Computed values

When TiFe2Co5 in I4/mmm is calculated with r2SCAN meta-GGA, the mean imaginary part of the interband dielectric function from 800 to 2500 nm is 30.